Computed values

We ran DD-RSH-CAM on an oxygen interstitial defect (O$_\text{i}$) in cubic boron nitride and found that its distance between O and its nearest neighbor N in the +1 charge state is 1.26 Å, its distance between O and its nearest neighbor N in the 0 charge state is 1.29 Å and its distance between O and its nearest neighbor B in the -2 charge state is 1.47 Å.